Simulation summary

Formula & Symmetry & Theory & Incompressibility [GPa] \\
\hline
TiHf₂O₆ & No. 136 & r2SCAN & 229 \\
Zn₈Ag₃Ca₃ & No. 71 & r2SCAN & 65 \\
Rh₂CaP & No. 63 & r2SCAN & 139 \\
LiIr2Sn2Ge2 & Cmce & r2SCAN & 135 \\
Ga₂Cu₃La₅Si₃BrF & No. 160 & r2SCAN+rVV10 & 74 \\
GaZrFe₂ & No. 225 & r2SCAN & 123 \\
Lu₃As₅O₁₂ & No. 146 & r2SCAN & 74 \\
Si₃₉C₄₁ & No. 111 & r2SCAN & 230 \\
Zr₄C₃N & No. 166 & r2SCAN & 237 \\
Fe6Co5Si & Imm2 & r2SCAN & 213 \\
Cs4In3AlSi2P8 & I222 & r2SCAN+rVV10 & 31 \\
AlSc₁₄GdBa₁₆O₄₀ & No. 6 & r2SCAN & 108 \\
Sb₂Si₂O₇ & No. 2 & r2SCAN & 33 \\
MoVO₅ & No. 12 & r2SCAN+U & 72 \\
Ti₉C₆Bi₂ & No. 162 & r2SCAN & 136 \\
Ba2In2Te3 & R-3m & r2SCAN+rVV10 & 30 \\